Simulation summary

- La4PdNi (P4/mcc): WC D(E) averaged from about 0.4 eV below to about 0.4 eV above E_F 1.150 states/eV per atom
- La3P2S (P-3m1), neutral P vacancy, 54-atom cell: r2SCAN+D4+SOC D(E) averaged from about 0.4 eV below to about 0.4 eV above E_F 0.373 states/eV per atom
- Hf2Cu3Ga (Fmmm), neutral Ga-on-Hf antisite (GaHf) (next to 10 Cu, 2 Ga and 2 Hf), 36-atom simulation cell: r2SCAN+SOC D(E) averaged from about 0.4 eV below to about 0.4 eV above E_F 0.601 states/eV per atom
- L11 PtCu, Pb atom occupying a Pt lattice site (PbPt), site fraction 1/16: DFT-HSE06 D(E) averaged from about 0.4 eV below to about 0.4 eV above E_F 0.348 states/eV per atom
- TaW2N3 (P3m1): HISS D(E) averaged from about 0.4 eV below to about 0.4 eV above E_F 0.461 states/eV per atom
- Be12Pd (I4/mmm): mTASK D(E) averaged from about 0.4 eV below to about 0.4 eV above E_F 0.133 states/eV per atom
- Y2ZnAl (P4/mmm): SOGGA D(E) averaged from about 0.4 eV below to about 0.4 eV above E_F 0.660 states/eV per atom
- Sr3Si5 (P31m), neutral vacancy on the Si sublattice (VSi) (3-fold site), 48-atom simulation cell: r2SCAN+SOC D(E) averaged from about 0.4 eV below to about 0.4 eV above E_F 0.322 states/eV per atom